Computed values

MnP-type PdGe(010) surface (space group Pnma, No. 62), 3.5 Å film; optB86b-vdW (remark: doubtful: it includes the strain energy of another functional's geometry); surface energy σ 1.16 J/m²
W2S3Se (space group C2/m, No. 12), point defect Cr_W (next to 4 S and 2 Se), 1 in 8; r²SCAN+rVV10 (remark: doubtful: it includes the strain energy of another functional's geometry); energy of substitution 0.82 eV
GaAl2BN4 (space group Pm), neutral Ga vacancy, 32-atom cell; r²SCAN+rVV10; mean outward displacement of first-shell atoms from the defect site 0.101 Å; maximum displacement of a host atom from its unrelaxed position 0.142 Å
wolframite-type ScTaO4(001) surface, 10.3 Å film; GGA-PBE; computed lowest direct bandgap 3.297 eV
HfS3 (space group P21/m), sheet, 2 layers; HSE06@PBE; conduction band minimum below the vacuum level 4.44 eV
CaCdGeP2 (space group P63mc, No. 186); HSEsol; computed largest Eg near the Fermi energy 0.420 eV; computed energy separation between the highest filled and lowest empty states 0.420 eV
CoPd2Ni (space group Pmm2), (110) surface, 10.6 Å film; GGA-PBEsol; total magnetic moment per atom 0.84 μB/atom
KBiO3 (space group R-3); PBEsol+D3; ΔEf -1.24 eV atom⁻¹
WMoTe4 (space group P21/m, No. 11), neutral point defect V_W, 24-atom cell; r²SCAN; electronic density of states near the Fermi level (within about 0.4 eV) 0.436 states/eV per atom
Mo2Ga5(100) surface (space group P4/mbm, No. 127), 9.1 Å film; PET-MAD-S 1.6 (machine-learned potential); surface energy σ 1.61 J/m²
CsCl-type IrAl, neutral point defect N_i, 32-atom cell; DFT-LDA; electronic density of states near the Fermi level (within about 0.4 eV) 0.199 states/eV per atom
SnSi4C5 (space group R3m, No. 160); HSEsol; computed largest Eg near the Fermi energy 1.835 eV; computed energy separation between the highest filled and lowest empty states 1.835 eV
SnSiC2 (space group P3m1, No. 156), neutral point defect V_Sn (site 3 of 3), 36-atom cell, from the pure elements; GGA-PBE (remark: doubtful: it includes the strain energy of another functional's geometry); formation enthalpy 4.83 eV
PtSSe, sheet; GGA-PBE (remark: doubtful); conduction band minimum below the vacuum level 4.76 eV
NaCrSe2(11-20) surface (space group R-3m, No. 166), 7.6 Å film; HSEsol; computed E_gap 0.99 eV
B3As2Sb(100) surface (space group Imm2, No. 44), 3.5 Å film; DFT-LDA; mean distance to the closest neighbouring atom 1.999 Å; film thickness (nucleus to nucleus) 2.436 Å; min. internuclear distance 1.955 Å
FeNiP (space group P-62m, No. 189), neutral point defect Fe_Ni, 27-atom cell, from the pure elements; r²SCAN (remark: doubtful: it includes the strain energy of another functional's geometry); formation enthalpy 0.23 eV
Ti2ZnSi (space group Pmmm, No. 47); GGA-PBE; lattice parameter along the a axis 2.788 Å; cell length b 3.862 Å; c-axis length 5.547 Å; calculated density 5.260 g/cc; mean distance to the closest neighbouring atom 2.740 Å; min. internuclear distance 2.724 Å
Sn2GeSiO8(010) surface (space group Cmm2, No. 35), 9.6 Å film; GGA-PBE (remark: doubtful: it includes the strain energy of another functional's geometry); surface energy σ 0.93 J/m²
tetragonal WSi2 (space group I4/mmm), As substituting for Si, 1 in 18; r²SCAN (remark: doubtful: it includes the strain energy of another functional's geometry); energy of substitution 1.40 eV
TiNbSi4 (space group C2); GGA-PBEsol; lattice parameter along the a axis 3.525 Å; cell length b 13.60 Å; c-axis length 3.574 Å
hexagonal-diamond Ge (space group P63/mmc), (0001) surface, 13.2 Å film, hydrogen-capped; GGA-PBEsol; valence band maximum below the vacuum level 4.21 eV
Fe2SeTe (space group Pmmn), (100) surface, 7.8 Å film; GGA-PBE; total magnetic moment per atom 0.65 μB/atom
Sc3TiN4 (space group Pm-3m, No. 221), neutral point defect V_N (next to 6 Sc), 32-atom cell; r²SCAN; electronic density of states near the Fermi level (within about 0.4 eV) 0.205 states/eV per atom
MgCdHg3S5 (space group Imm2), (100) surface, 8.3 Å film; PBE+D3 (remark: doubtful: it includes the strain energy of another functional's geometry); surface energy σ 0.46 J/m²
In2AlPAs2(010) surface (space group Cm, No. 8), 8.4 Å film; PBE0@PBE; conduction band minimum below the vacuum level 3.40 eV
BiTaSe4 (space group Cm, No. 8), 2D slab, 2 layers; PBE+D3(BJ); work function 5.42 eV
Al5N3As2(100) surface (space group I-4m2, No. 119), 5.3 Å film; GGA-PBE; surface energy σ 1.03 J/m²
GaAl4Sb5 (space group Imm2, No. 44); r²SCAN; lattice parameter along the a axis 4.370 Å; cell length b 21.83 Å; c-axis length 6.169 Å
MgCdS2 (space group R3m, No. 160), point defect As_S (next to 1 Cd and 3 Mg), 1 in 14; GGA-PBEsol; energy of substitution 3.25 eV
Bi2Sb2Se3Te3 (space group Pm, No. 6); GW (G0W0@PBE); computed E_gap 0.65 eV
InGaSeTe (space group Cm, No. 8), 2D slab, 3 layers; rev-vdW-DF2 (remark: doubtful); valence band maximum below the vacuum level 5.34 eV